Simulation summary

Task: estimate the vdW-DF2 result for Rb$_2$K$_2$Zn$_2$SiGe [Amm2].
Answer: formation energy -0.23 eV per atom

Q: What does RPA@r2SCAN give for KNaNb$_2$O$_6$ [P4/mmm]?
A: The formation energy is -2.65 eV per atom.

Q: What does PET-OMAD-S (machine-learned potential) give for Cd$_2$SnS$_4$ [I$\bar{4}$]?
A: The formation energy is -0.51 eV per atom.

Task: estimate the rev-vdW-DF2 result for WReTe$_4$ [P$\bar{1}$].
Answer: formation energy -0.04 eV per atom